Computed values

r²SCAN+rVV10 predicts that one HCl molecule in phosphosilicate glass with one P to eight Si (modelled as Si32P4O74) (at one cell's bottleneck, in a ring of 8 Si and 8 O atoms, centred 1.66 Å from the nearest atom of the undisturbed glass, closest contact H to O 1.91 Å) (remark: the glass is a bond-switching model; for the intact gas, which may also react with the glass) has a site-to-site jump distance across the barrier of 4.9 Å, a max. net displacement of a matrix atom in the diffusion jump of 0.7 Å, a single-hop migration barrier from the shallower site (coarser settings) of 1.18 eV and an activation energy for that single hop out of the deeper well (coarser computational settings) of 1.52 eV.
r²SCAN+rVV10 predicts that one NH3 molecule in hydrogenated amorphous silicon carbonitride (SiCN:H) with 39% H (modelled as Si36N22C28H54) (at one cell's bottleneck, in a ring of 13 Si, 10 C and 3 N atoms, centred 1.84 Å from the nearest atom of the undisturbed glass, closest contact H to H 2.01 Å) (remark: the glass is a bond-switching model) has a site-to-site jump distance across the barrier of 5.8 Å, a max. net displacement of a matrix atom in the diffusion jump of 0.2 Å, a single-hop migration barrier from the shallower site (coarser settings) of 0.79 eV and an activation energy for that single hop out of the deeper well (coarser computational settings) of 0.81 eV.
r²SCAN+rVV10 gives one Ne atom in vitreous Si4O5N2 (at the bottleneck of one simulation cell, within a ring of 7 Si, 3 N and 4 O, centered 2.2 Å from the nearest atom of the unperturbed glass, shortest contact Ne···O 2.40 Å) (remark: a learned potential made the glass) a site-to-site jump distance across the barrier of 6.1 Å, a max. net displacement of a matrix atom in the diffusion jump of 0.1 Å, a single-hop migration barrier from the shallower site (coarser settings) of 0.31 eV and an activation energy for that single hop out of the deeper well (coarser computational settings) of 0.42 eV.
r²SCAN+rVV10 predicts that one CH4 molecule in hydrogenated amorphous silicon nitride (SiN:H) with 20% H (modelled as Si44N62H26) (at one cell's bottleneck, in a ring of 6 Si and 6 N atoms, centred 1.58 Å from the nearest atom of the undisturbed glass, closest contact H to H 1.75 Å) (remark: the glass is a bond-switching model) has a site-to-site jump distance across the barrier of 2.5 Å, a max. net displacement of a matrix atom in the diffusion jump of 1.9 Å, a single-hop migration barrier from the shallower site (coarser settings) of 0.59 eV and an activation energy for that single hop out of the deeper well (coarser computational settings) of 2.96 eV.
r²SCAN+rVV10 gives one Ne atom in hydrogen-free a-SiOC containing 9 at.% carbon (Si42C10O64 cell) (bottleneck geometry for a single cell: centre to nearest atom of the empty glass 2.44 Å, ring composition 9 Si and 9 O, shortest guest–glass separation Ne···O 2.49 Å) (remark: the glass is a bond-switching model) a site-to-site jump distance across the barrier of 3.8 Å, a max. net displacement of a matrix atom in the diffusion jump of 0.0 Å, a single-hop migration barrier from the shallower site (coarser settings) of 0.15 eV and an activation energy for that single hop out of the deeper well (coarser computational settings) of 0.20 eV.
r²SCAN+rVV10 gives one HCl molecule in vitreous SiO2 (bottleneck geometry for a single cell: centre to nearest atom of the empty glass 2.22 Å, ring composition 7 Si and 7 O, shortest guest–glass separation H···O 2.04 Å) (remark: a learned potential made the glass) a site-to-site jump distance across the barrier of 4.2 Å, a max. net displacement of a matrix atom in the diffusion jump of 0.2 Å, a single-hop migration barrier from the shallower site (coarser settings) of 1.15 eV and an activation energy for that single hop out of the deeper well (coarser computational settings) of 1.72 eV.
r²SCAN+rVV10 predicts that one H2 molecule in sp²-bonded a-BN (bottleneck geometry for a single cell: centre to nearest atom of the empty glass 2.15 Å, ring composition 9 B and 9 N, shortest guest–glass separation H···N 1.96 Å) (remark: the glass is a bond-switching model; for the intact gas, which may also react with the glass) has a site-to-site jump distance across the barrier of 5.9 Å, a max. net displacement of a matrix atom in the diffusion jump of 0.1 Å, a single-hop migration barrier from the shallower site (coarser settings) of 0.45 eV and an activation energy for that single hop out of the deeper well (coarser computational settings) of 0.53 eV.
r²SCAN+rVV10 gives one H2 molecule in vitreous TiO2 (bottleneck geometry for a single cell: centre to nearest atom of the empty glass 1.64 Å, ring composition 5 Ti and 5 O, shortest guest–glass separation H···O 1.85 Å) (remark: a learned potential made the glass; for the intact gas, which may also react with the glass; a lower path may be missing) a site-to-site jump distance across the barrier of 2.4 Å, a max. net displacement of a matrix atom in the diffusion jump of 0.6 Å, a single-hop migration barrier from the shallower site (coarser settings) of 0.06 eV and an activation energy for that single hop out of the deeper well (coarser computational settings) of 0.87 eV.
r²SCAN+rVV10 predicts that one Kr atom in amorphous SiBCN with 8% H (modelled as Si28B24N54C8H10) (at one cell's bottleneck, in a ring of 5 Si, 2 B, 2 C and 5 N atoms, centred 1.85 Å from the nearest atom of the undisturbed glass, closest contact Kr to B 2.52 Å) (remark: the glass is a bond-switching model) has a site-to-site jump distance across the barrier of 10.9 Å, a max. net displacement of a matrix atom in the diffusion jump of 0.0 Å, a single-hop migration barrier from the shallower site (coarser settings) of 2.44 eV and an activation energy for that single hop out of the deeper well (coarser computational settings) of 2.44 eV.
r²SCAN+rVV10 gives one H2O molecule in amorphous SiOCN (hydrogen content 11 at.%, cell composition Si40O40N18C10H14) (site: bottleneck of one cell, ring atoms: 10 Si, 3 C, 2 N, 5 O, center to nearest atom of undisturbed glass: 2.29 Å, closest contact: H–O 1.59 Å) (remark: the glass is a bond-switching model; for the intact gas, which may also react with the glass) a site-to-site jump distance across the barrier of 4.1 Å, a max. net displacement of a matrix atom in the diffusion jump of 0.2 Å, a single-hop migration barrier from the shallower site (coarser settings) of 0.41 eV and an activation energy for that single hop out of the deeper well (coarser computational settings) of 0.61 eV.
r²SCAN+rVV10 gives one N2 molecule in vitreous Al2O3 (at the bottleneck in one periodic cell, closest contact 1.95 Å between N of the gas and O of the glass, opening centred 0.73 Å from the nearest atom of the undisturbed structure) (remark: a learned potential made the glass; bonds of the glass change; for the intact gas, which may also react with the glass; the gas is partly an ion, which semilocal DFT favours; one of the path's saddles is unconfirmed, so the barrier may be too low; a lower path may be missing) a site-to-site jump distance across the barrier of 0.9 Å, a max. net displacement of a matrix atom in the diffusion jump of 1.0 Å, a single-hop migration barrier from the shallower site (coarser settings) of 0.04 eV and an activation energy for that single hop out of the deeper well (coarser computational settings) of 0.99 eV.
r²SCAN+rVV10 predicts that one H2 molecule in BPSG oxide with atomic ratios B/Si = 3/14 and P/Si = 2/14 (simulation cell Si28B6P4O75) (site: bottleneck of one cell, ring atoms: 5 Si, 1 B, 1 P, 7 O, center to nearest atom of undisturbed glass: 2.1 Å, closest contact: H–O 2.38 Å) (remark: the glass is a bond-switching model) has a site-to-site jump distance across the barrier of 5.0 Å, a max. net displacement of a matrix atom in the diffusion jump of 0.2 Å, a single-hop migration barrier from the shallower site (coarser settings) of 0.26 eV and an activation energy for that single hop out of the deeper well (coarser computational settings) of 0.35 eV.
r²SCAN+rVV10 predicts that one Cl2 molecule in porous organosilicate glass (SiCOH) with two methyl groups to three Si (modelled as Si27C18O45H54) (at one cell's bottleneck, centred 2.44 Å from the nearest atom of the undisturbed glass, closest contact Cl to H 2.81 Å) (remark: the glass is a bond-switching model; for the intact gas, which may also react with the glass) has a site-to-site jump distance across the barrier of 2.2 Å, a max. net displacement of a matrix atom in the diffusion jump of 0.5 Å, a single-hop migration barrier from the shallower site (coarser settings) of 0.09 eV and an activation energy for that single hop out of the deeper well (coarser computational settings) of 0.23 eV.
r²SCAN+rVV10 predicts that one He atom in hydrogenated amorphous silicon carbide (SiC:H) with 42% H (modelled as Si40C44H60) (at one cell's bottleneck, in a ring of 14 Si and 14 C atoms, centred 1.23 Å from the nearest atom of the undisturbed glass, closest contact He to H 1.78 Å) (remark: the glass is a bond-switching model) has a site-to-site jump distance across the barrier of 3.6 Å, a max. net displacement of a matrix atom in the diffusion jump of 0.2 Å, a single-hop migration barrier from the shallower site (coarser settings) of 0.15 eV and an activation energy for that single hop out of the deeper well (coarser computational settings) of 0.62 eV.
r²SCAN+rVV10 gives one H2 molecule in hydrogenated amorphous carbon (a-C:H) with 36% H (modelled as C96H54) (at one cell's bottleneck, centred 1.69 Å from the nearest atom of the undisturbed glass, closest contact H to H 1.77 Å) (remark: the glass is a bond-switching model) a site-to-site jump distance across the barrier of 3.4 Å, a max. net displacement of a matrix atom in the diffusion jump of 0.5 Å, a single-hop migration barrier from the shallower site (coarser settings) of 0.18 eV and an activation energy for that single hop out of the deeper well (coarser computational settings) of 0.64 eV.
r²SCAN+rVV10 predicts that one triplet O2 molecule in carbon-doped oxide (SiCOH) with one CH3 per Si (amorphous Si22C22O33H66 model) (at the bottleneck in one periodic cell, closest contact 2.43 Å between O of the gas and H of the glass, opening centred 2.02 Å from the nearest atom of the undisturbed structure) (remark: the glass is a bond-switching model; the search can miss sites where the gas takes an electron or reacts; a lower path may be missing) has a site-to-site jump distance across the barrier of 4.7 Å, a max. net displacement of a matrix atom in the diffusion jump of 1.4 Å, a single-hop migration barrier from the shallower site (coarser settings) of 0.14 eV and an activation energy for that single hop out of the deeper well (coarser computational settings) of 0.31 eV.